Computed values

* gamma-caesium lead triiodide (Pnma, #62): r2SCAN+rVV10 net magnetic moment 0.00 μB/atom
* LaGa2P3 (Pmc2_1, #26): r2SCAN+rVV10 net magnetic moment 0.00 μB/atom
* Nb2Mn (Cmmm, #65): DFT-r2SCAN (remark: the magnetic order is undecided) net magnetic moment 0.12 μB/atom
* Zr6Si (P4/nbm, #125): DFT-r2SCAN net magnetic moment 0.00 μB/atom
* RhPS (Pca2_1, #29): r2SCAN+rVV10 volume 15.0 Å³/atom
* BiGeNbSe6 (P1, #1): r2SCAN+rVV10 formation energy -0.45 eV/atom
* BiTeF (P3m1, #156): DFT-r2SCAN formation energy -1.22 eV/atom
* Sn2OS3 (C2/m): r2SCAN+rVV10 volume 19.8 Å³/atom
* CuIn2O4 (Imma, #74): r2SCAN+U density 6.68 g/cm³, energy above competing phases 93 meV/atom
* Re3Co (Pm-3n), (111) surface, no spin: DFT-PBEsol work function 4.55 eV
* Al7C (P4/mmm): DFT-r2SCAN formation energy 0.26 eV/atom
* Li2Cu2O3 (C2, #5): DFT-r2SCAN density 4.90 g/cm³, energy above competing phases 90 meV/atom, cohesive energy 4.02 eV/atom
* MnCoAs (F-43m, #216): DFT-r2SCAN largest atomic moment 3.45 μB, magnetisation 0.82 T, size of the spin polarisation at Fermi level 98 %, lead of parallel spins over the best other order 105.8 meV per magnetic atom
* NiSnSb2S6 (P2_1/c, #14): r2SCAN+rVV10 largest atomic moment 1.37 μB, magnetisation 0.00 T, lead of parallel spins over the best other order -13 meV per magnetic atom
* HfTiSbTe6 (P312, #149), no spin: r2SCAN+rVV10 calculated band gap 0.00 eV
* AlV6N7 (R-3m): DFT-r2SCAN net magnetic moment 0.00 μB/atom